TaAu2 in I4/mmm, (001) surface / r2SCAN / surface energy 1.20 J/m2
hexagonal MoAl$_{2}$ in P6$_{2}$22, No. 180 / r2SCAN / magnetic moment per atom 0.00 Bohr magnetons per atom
triclinic LuBi$_{11}$W$_{4}$Te$_{4}$O$_{42}$ in P1, No. 1 / r2SCAN+U / mean atomic volume 13.3 Å³/atom
monoclinic MnV$_{2}$(PO$_{4}$)$_{2}$ in P2$_{1}$/c, No. 14 / r2SCAN+U / largest local moment 4.27 μ_B / net magnetization 0.00 T / magnetic energy difference ΔE = E$_{other}$ − E$_{FM}$ (lowest-energy other order) -27 meV per magnetic atom